DFT results

- Cu2ZnTiTe4 (P-42m), temperature: 300: Boltzmann equation in r2SCAN Tr(κ<sub>L</sub>)/3 at room temperature from DFT (r2SCAN) and the Boltzmann transport equation 5.04 W/m·K, lowest directional κ<sub>L</sub> at room temperature (r2SCAN, phonon BTE) 5.03 W/m·K, lattice thermal conductivity anisotropy ratio κ<sub>max</sub>/κ<sub>min</sub> at room temperature (BTE, r2SCAN) 1.01, average relative linewidth ⟨Γ/ω⟩ at room temperature from the r2SCAN phonon Boltzmann equation 1.00 %, coherence fraction κ<sub>C</sub>/(κ<sub>P</sub> + κ<sub>C</sub>) at room temperature from r2SCAN BTE calculations 0.86 %
- CaGa2N2 (R-3m), temperature: 300: Boltzmann equation in r2SCAN Tr(κ<sub>L</sub>)/3 at room temperature from DFT (r2SCAN) and the Boltzmann transport equation 22.50 W/m·K, lowest directional κ<sub>L</sub> at room temperature (r2SCAN, phonon BTE) 20.67 W/m·K, lattice thermal conductivity anisotropy ratio κ<sub>max</sub>/κ<sub>min</sub> at room temperature (BTE, r2SCAN) 1.13, average relative linewidth ⟨Γ/ω⟩ at room temperature from the r2SCAN phonon Boltzmann equation 1.22 %, coherence fraction κ<sub>C</sub>/(κ<sub>P</sub> + κ<sub>C</sub>) at room temperature from r2SCAN BTE calculations 0.73 %
- V<sub>3</sub>Cu<sub>2</sub>AgSr<sub>2</sub>O<sub>12</sub> (I4<sub>1</sub>/a), temperature: 300: Boltzmann equation in r2SCAN (remark: without scattering by spins) Tr(κ<sub>L</sub>)/3 at room temperature from DFT (r2SCAN) and the Boltzmann transport equation 1.16 W/m·K, lowest directional κ<sub>L</sub> at room temperature (r2SCAN, phonon BTE) 1.00 W/m·K, lattice thermal conductivity anisotropy ratio κ<sub>max</sub>/κ<sub>min</sub> at room temperature (BTE, r2SCAN) 1.24
- Be<sub>2</sub>GeTe<sub>3</sub> (R3m), temperature: 300: Boltzmann equation in r2SCAN+rVV10 Tr(κ<sub>L</sub>)/3 at room temperature from DFT (r2SCAN) and the Boltzmann transport equation 6.00 W/m·K, average frequency-normalised phonon broadening at room temperature from r2SCAN including dispersion interactions 0.8 %, coherence fraction κ<sub>C</sub>/(κ<sub>P</sub> + κ<sub>C</sub>) at room temperature from r2SCAN BTE calculations 3.27 %
- delafossite AgLuO<sub>2</sub> (R-3m), temperature: 300: Boltzmann equation in r2SCAN Tr(κ<sub>L</sub>)/3 at room temperature from DFT (r2SCAN) and the Boltzmann transport equation 12.15 W/m·K, lattice thermal conductivity along the least conductive direction at room temperature (r2SCAN) 11.4 W/m·K, lattice thermal conductivity anisotropy ratio κ<sub>max</sub>/κ<sub>min</sub> at room temperature (BTE, r2SCAN) 1.18, average relative linewidth ⟨Γ/ω⟩ at room temperature from the r2SCAN phonon Boltzmann equation 2.29 %, coherence fraction κ<sub>C</sub>/(κ<sub>P</sub> + κ<sub>C</sub>) at room temperature from r2SCAN BTE calculations 0.86 %
- Al<sub>2</sub>SeS<sub>2</sub> (P3m1), temperature: 300: Boltzmann equation in r2SCAN+rVV10 Tr(κ<sub>L</sub>)/3 at room temperature from DFT (r2SCAN) and the Boltzmann transport equation 7.00 W/m·K, vdW-corrected r2SCAN phonon thermal conductivity κ<sub>ph</sub> in the direction of poorest heat conduction at room temperature 2.19 W/m·K, lattice thermal conductivity anisotropy ratio κ<sub>max</sub>/κ<sub>min</sub> at room temperature (BTE, r2SCAN) 4.30, average frequency-normalised phonon broadening at room temperature from r2SCAN including dispersion interactions 2.1 %, coherence fraction κ<sub>C</sub>/(κ<sub>P</sub> + κ<sub>C</sub>) at room temperature from r2SCAN BTE calculations 2.09 %
- GaIn<sub>3</sub>LiP<sub>3</sub>TeS (Imm2), temperature: 300: Boltzmann equation in r2SCAN+rVV10 Tr(κ<sub>L</sub>)/3 at room temperature from DFT (r2SCAN) and the Boltzmann transport equation 10.80 W/m·K, vdW-corrected r2SCAN phonon thermal conductivity κ<sub>ph</sub> in the direction of poorest heat conduction at room temperature 3.01 W/m·K, r2SCAN+rVV10 anisotropy ratio (max/min) of the lattice thermal conductivity at room temperature 5.3, average frequency-normalised phonon broadening at room temperature from r2SCAN including dispersion interactions 0.7 %, coherence fraction κ<sub>C</sub>/(κ<sub>P</sub> + κ<sub>C</sub>) at room temperature from r2SCAN BTE calculations 0.62 %
- Mg<sub>5</sub>Sn<sub>3</sub>C<sub>2</sub>N<sub>10</sub> (R-3m), temperature: 300: Boltzmann equation in r2SCAN Tr(κ<sub>L</sub>)/3 at room temperature from DFT (r2SCAN) and the Boltzmann transport equation 11.02 W/m·K, lowest directional κ<sub>L</sub> at room temperature (r2SCAN, phonon BTE) 5.98 W/m·K, lattice thermal conductivity anisotropy ratio κ<sub>max</sub>/κ<sub>min</sub> at room temperature (BTE, r2SCAN) 2.26, average relative linewidth ⟨Γ/ω⟩ at room temperature from the r2SCAN phonon Boltzmann equation 1.83 %, coherence fraction κ<sub>C</sub>/(κ<sub>P</sub> + κ<sub>C</sub>) at room temperature from r2SCAN BTE calculations 3.51 %
- AlInNa<sub>2</sub>Ge<sub>4</sub> (Cc), temperature: 300: Boltzmann equation in r2SCAN+rVV10 Tr(κ<sub>L</sub>)/3 at room temperature from DFT (r2SCAN) and the Boltzmann transport equation 0.98 W/m·K, lowest directional κ<sub>L</sub> at room temperature (r2SCAN, phonon BTE) 0.92 W/m·K, lattice thermal conductivity anisotropy ratio κ<sub>max</sub>/κ<sub>min</sub> at room temperature (BTE, r2SCAN) 1.17, average relative linewidth ⟨Γ/ω⟩ at room temperature from the r2SCAN phonon Boltzmann equation 3.44 %, coherence fraction κ<sub>C</sub>/(κ<sub>P</sub> + κ<sub>C</sub>) at room temperature from r2SCAN BTE calculations 21.03 %
- AlAgTe<sub>2</sub> (P-4m2), temperature: 300: Boltzmann equation in r2SCAN+rVV10 Tr(κ<sub>L</sub>)/3 at room temperature from DFT (r2SCAN) and the Boltzmann transport equation 2.28 W/m·K, vdW-corrected r2SCAN phonon thermal conductivity κ<sub>ph</sub> in the direction of poorest heat conduction at room temperature 1.62 W/m·K, r2SCAN+rVV10 anisotropy ratio (max/min) of the lattice thermal conductivity at room temperature 1.6, average frequency-normalised phonon broadening at room temperature from r2SCAN including dispersion interactions 3.4 %, coherence fraction κ<sub>C</sub>/(κ<sub>P</sub> + κ<sub>C</sub>) at room temperature from r2SCAN BTE calculations 2.71 %
- RuNb<sub>2</sub>S<sub>6</sub> (Cm), temperature: 300: Boltzmann equation in r2SCAN+rVV10 Tr(κ<sub>L</sub>)/3 at room temperature from DFT (r2SCAN) and the Boltzmann transport equation 34.55 W/m·K, lowest directional κ<sub>L</sub> at room temperature (r2SCAN, phonon BTE) 2.78 W/m·K, lattice thermal conductivity anisotropy ratio κ<sub>max</sub>/κ<sub>min</sub> at room temperature (BTE, r2SCAN) 18.76, average relative linewidth ⟨Γ/ω⟩ at room temperature from the r2SCAN phonon Boltzmann equation 0.30 %, coherence fraction κ<sub>C</sub>/(κ<sub>P</sub> + κ<sub>C</sub>) at room temperature from r2SCAN BTE calculations 0.21 %
- YGeSbTe<sub>4</sub> (Pnma), temperature: 300: Boltzmann equation in r2SCAN+rVV10 Tr(κ<sub>L</sub>)/3 at room temperature from DFT (r2SCAN) and the Boltzmann transport equation 0.95 W/m·K, lowest directional κ<sub>L</sub> at room temperature (r2SCAN, phonon BTE) 0.65 W/m·K, lattice thermal conductivity anisotropy ratio κ<sub>max</sub>/κ<sub>min</sub> at room temperature (BTE, r2SCAN) 2.25, average relative linewidth ⟨Γ/ω⟩ at room temperature from the r2SCAN phonon Boltzmann equation 2.03 %, coherence fraction κ<sub>C</sub>/(κ<sub>P</sub> + κ<sub>C</sub>) at room temperature from r2SCAN BTE calculations 13.46 %